r2SCAN + T-matrix and Boltzmann transport predicts that an Al substitutional on Ga (AlGa) in monoclinic gallium oxide (Ga(tet) site, q = 0, N_def = 1e20 cm⁻³, isotropic average) (remark: this method missed its lab check) has a lattice thermal conductivity at 300 K (free paths limited by boundaries to 20 nm) of 5.84 W/(m K), a lattice thermal conductivity at 300 K (free paths limited by boundaries to 100 nm) of 9.62 W/(m K) and a lattice thermal conductivity at 300 K (free paths limited by boundaries to 1000 nm) of 14.7 W/(m K).
PBEsol (partly with r2SCAN force constants) + T-matrix and Boltzmann transport gives a B substitutional on C (BC) in 3C-silicon carbide (F-43m, #216) (defect charge -1, concentration 1e20 cm⁻³, carrier-phonon scattering not included) (remark: the same calculation in r2SCAN missed its lab check on dopants that give free carriers; the defect's scattering is probably a little low; the change in the bonds probably reaches beyond the atoms calculated) a lattice thermal conductivity at 300 K (free paths limited by boundaries to 20 nm) of 35.8 W/(m K), a lattice thermal conductivity at 300 K (free paths limited by boundaries to 100 nm) of 102 W/(m K) and a lattice thermal conductivity at 300 K (free paths limited by boundaries to 1000 nm) of 239 W/(m K).
HSE06 (partly with r2SCAN force constants) + T-matrix and Boltzmann transport predicts that S on N's site in beta-Si3N4 (P63/m) (2c (on the threefold axis) N site, charge +1, no free-carrier scattering, 1e20 defects/cm³, averaged over directions) (remark: the same calculation in r2SCAN missed its lab check on dopants that give free carriers; the defect's scattering is probably a little low; this method makes the pure crystal's conductivity far too high) has a lattice thermal conductivity at 300 K (free paths limited by boundaries to 20 nm) of 19.9 W/(m K), a lattice thermal conductivity at 300 K (free paths limited by boundaries to 100 nm) of 42.1 W/(m K) and a lattice thermal conductivity at 300 K (free paths limited by boundaries to 1000 nm) of 79.9 W/(m K).
HSE06 (partly with r2SCAN force constants) + T-matrix and Boltzmann transport gives an Y substitutional (YC) in cubic diamond (carbon) (q = -1, no scattering by free electrons or holes) (remark: the same calculation in r2SCAN missed its lab check on dopants that give free carriers; rough, as it's largely extrapolated to long waves; from a small supercell, whose images affect the defect strongly) a lattice thermal conductivity at 300 K (1e21 defects/cm³) of 82.5 W/(m K).
r2SCAN + T-matrix and Boltzmann transport gives a Ta substitutional on Al (TaAl) in α-alumina (R-3c, #167) (q = +2, defect density 1×10²⁰ cm⁻³, without phonon-carrier scattering, orientational average) (remark: this method missed its lab check on dopants that give free carriers; the defect's scattering is probably a little low; may not be converged in the phonon mesh) a lattice thermal conductivity at 300 K (free paths limited by boundaries to 20 nm) of 10.5 W/(m K), a lattice thermal conductivity at 300 K (free paths limited by boundaries to 100 nm) of 15.5 W/(m K) and a lattice thermal conductivity at 300 K (free paths limited by boundaries to 1000 nm) of 21.1 W/(m K).
HSE06 (partly with r2SCAN force constants) + T-matrix and Boltzmann transport gives Ta on Ga's site in wurtzite GaN (P63mc) (charge +2, no free-carrier scattering, 1e20 defects/cm³, averaged over directions) (remark: the same calculation in r2SCAN missed its lab check on dopants that give free carriers; the defect's scattering is probably a little low; from a small supercell, whose images affect the defect strongly) a lattice thermal conductivity at 300 K (free paths limited by boundaries to 20 nm) of 15.8 W/(m K), a lattice thermal conductivity at 300 K (free paths limited by boundaries to 100 nm) of 32.1 W/(m K) and a lattice thermal conductivity at 300 K (free paths limited by boundaries to 1000 nm) of 56.1 W/(m K).
PBEsol (partly with r2SCAN force constants) + T-matrix and Boltzmann transport predicts that H at an interstitial site (H_i) in diamond cubic silicon (Fd-3m, #227) (defect charge +1, concentration 1e20 cm⁻³, carrier-phonon scattering not included) (remark: the same calculation in r2SCAN missed its lab check on dopants that give free carriers; rough, as an atom is too loosely held to be harmonic; rough, as it relaxed to another structure than r2SCAN's; that move may be an artifact of one k-point; rough, as its distortion may be an artifact of one k-point) has a lattice thermal conductivity at 300 K (free paths limited by boundaries to 20 nm) of 13.2 W/(m K), a lattice thermal conductivity at 300 K (free paths limited by boundaries to 100 nm) of 26.5 W/(m K) and a lattice thermal conductivity at 300 K (free paths limited by boundaries to 1000 nm) of 46.2 W/(m K).
r2SCAN + T-matrix and Boltzmann transport predicts that a Mg substitutional on Al (MgAl) in wurtzite aluminum nitride (q = -1, defect density 1×10²⁰ cm⁻³, without phonon-carrier scattering, orientational average) (remark: this method missed its lab check on dopants that give free carriers) has a lattice thermal conductivity at 300 K (with only the defect's mass change) of 342 W/(m K).
HSE06 (partly with r2SCAN force constants) + T-matrix and Boltzmann transport gives Bi on Zn's site in wurtzite ZnO (P63mc) (charge +1, no free-carrier scattering, 1e20 defects/cm³, averaged over directions) (remark: the same calculation in r2SCAN missed its lab check on dopants that give free carriers) a lattice thermal conductivity at 300 K (with only the defect's mass change) of 32.2 W/(m K).
HSE06 (partly with r2SCAN force constants) + T-matrix and Boltzmann transport gives Mg on Be's site in wurtzite BeO (P63mc) (charge -2, no free-carrier scattering, 1e20 defects/cm³) (remark: the same calculation in r2SCAN missed its lab check on dopants that give free carriers; the defect's scattering is probably a little low) a lattice thermal conductivity at 300 K (perpendicular to c) of 87.3 W/(m K) and a lattice thermal conductivity at 300 K (along c) of 103 W/(m K).
HSE06 (partly with r2SCAN force constants) + T-matrix and Boltzmann transport gives a P substitutional on In (PIn) in indium gallium zinc oxide (R3m, #160) (ordered structure, charge state +2, phonon-carrier scattering neglected, defect concentration 1×10²⁰ cm⁻³, directionally averaged) (remark: the same calculation in r2SCAN missed its lab check on dopants that give free carriers; the defect's scattering is probably a little low; the real, disordered material conducts heat much less well) a lattice thermal conductivity at 300 K (free paths limited by boundaries to 20 nm) of 4.83 W/(m K), a lattice thermal conductivity at 300 K (free paths limited by boundaries to 100 nm) of 8.07 W/(m K) and a lattice thermal conductivity at 300 K (free paths limited by boundaries to 1000 nm) of 13.6 W/(m K).
PBEsol (partly with r2SCAN force constants) + T-matrix and Boltzmann transport predicts that V_O in tetragonal rutile tin dioxide (defects of charge +2, no scattering by free electrons or holes, mean over crystal directions) (remark: the same calculation in r2SCAN missed its lab check on dopants that give free carriers; the defect's scattering is probably a little low; a lower structure may have been missed; this charge state may not be the stable one) has a lattice thermal conductivity at 300 K (1e17 defects/cm³) of 38.4 W/(m K), a lattice thermal conductivity at 300 K (1e18 defects/cm³) of 38.2 W/(m K), a lattice thermal conductivity at 300 K (1e19 defects/cm³) of 36.8 W/(m K), a lattice thermal conductivity at 300 K (1e20 defects/cm³) of 28.1 W/(m K) and a lattice thermal conductivity at 300 K (1e21 defects/cm³) of 12.8 W/(m K).
r2SCAN + T-matrix and Boltzmann transport gives a Sb substitutional on Ga (SbGa) in zinc-blende gallium arsenide (q = +1, 1 unpaired spin, defect density 1e20 cm⁻³, without phonon-carrier scattering) (remark: this method missed its lab check on dopants that give free carriers; leaves out scattering by the defect's spin or reorientation) a lattice thermal conductivity at 300 K (with only the defect's mass change) of 35.0 W/(m K).
PBEsol (partly with r2SCAN force constants) + T-matrix and Boltzmann transport predicts that an As substitutional on P (AsP) in cubic indium phosphide (F-43m, #216) (charge-neutral) (remark: the same calculation in r2SCAN missed its lab check) has a lattice thermal conductivity at 300 K (1e17 defects/cm³) of 51.1 W/(m K), a lattice thermal conductivity at 300 K (1e18 defects/cm³) of 50.7 W/(m K), a lattice thermal conductivity at 300 K (1e19 defects/cm³) of 47.3 W/(m K), a lattice thermal conductivity at 300 K (1e20 defects/cm³) of 34.4 W/(m K) and a lattice thermal conductivity at 300 K (1e21 defects/cm³) of 18.6 W/(m K).
PBEsol (partly with r2SCAN force constants) + T-matrix and Boltzmann transport predicts that a B substitutional on Ge (BGe) in zinc-blende Ge0.5Si0.5 (F-43m, #216) (ordered host, 1×10²⁰ defects per cm³ in charge state -1, excluding free-carrier scattering) (remark: the same calculation in r2SCAN missed its lab check on dopants that give free carriers; the real, disordered material conducts heat much less well) has a lattice thermal conductivity at 300 K (with only the defect's mass change) of 74.5 W/(m K) and a lattice thermal conductivity at 300 K (with only the defect's force-constant change) of 84.7 W/(m K).
r2SCAN + T-matrix and Boltzmann transport predicts that a Be substitutional on Zn (BeZn) in zinc-blende ZnSe (neutral defects at 1e20 cm⁻³) (remark: this method missed its lab check; a lower structure may have been missed; this charge state may not be the stable one) has a lattice thermal conductivity at 300 K (free paths limited by boundaries to 20 nm) of 3.74 W/(m K), a lattice thermal conductivity at 300 K (free paths limited by boundaries to 100 nm) of 7.21 W/(m K) and a lattice thermal conductivity at 300 K (free paths limited by boundaries to 1000 nm) of 12.0 W/(m K).